Calculations on Ce₂PdIn₈ (P4/mmm) (at 1 gigapascals) with DFT (PBEsol) yield a volume change of -1.345 %.
Calculations on Li₃NbS₂Se₂ (Cc) (Cc site ordering, fraction of unlike pairs = 67%) with r2SCAN meta-GGA (remark: doubtful) yield a hole effective mass m_h* harmonically averaged over directions of 1.980 m0.
Calculations on Ag2AuAl (P4/mmm) with SCAN yield a density of electronic states g(E) within roughly 0.2 eV on either side of the Fermi level of 0.304 states/eV per atom and an average electron speed at the Fermi level of 9.251 10⁵ m/s.
Calculations on delta-Al₃Ni₂ with r2SCAN meta-GGA yield a volume per atom of 13 A^3/atom.
With PET-OMat-S (machine-learned potential), we obtain for Cd₃Zn₂Se₃Te₂ (Cm) a lowest zone-centre optic mode frequency (negative when imaginary) of 33.67 cm^-1.
Calculations on CaAgAs (P6̄m2) with r2SCAN meta-GGA yield a formation energy of -0.8 eV/atom.
Calculations on SnGe5Se5Te (P3m1) with TASK yield an electron effective mass m* of 0.23 m0.
With HISS, we obtain for MoPdPt (Cmmm) a B_0 of 260 GPa.
Calculations on La₂GeCl₂ (R3̄m) with HSE06+D3(BJ) yield a calculated minimum vertical band gap of 0.949 eV.
Calculations on Sr₂Ca₂Ga₃GeN₄ (Pm) with DFT-LDA yield a calculated bandgap of 0.0 eV.
With r2SCAN meta-GGA, we obtain for Al₂B₄As₃PSb₂ (Cm) (+1.5% uniaxial deformation along [010]) a calculated minimum vertical band gap of 0.616 eV.
As measured, MoSe2 (2H, P63/mmc) at ambient pressure has a band gap of 1.1 eV (indirect, bulk). Calculations on MoSe₂ (molybdenum(IV) selenide) (P6̄m2) (at 1 gigapascals) with DD-PBE0 yield a calculated bandgap of 1.3 eV.